crystal & case & method & remark & E_seg,min (from a substitutional site in bulk NiSi, negative if bound) [eV] \\
\hline
Si substitution for Ni at the (110) TB in MnP-type NiSi & antisite atoms at a planar density of 1 per 0.68 nm² & DFT-PBEsol & not checked against measurements & -0.45 \\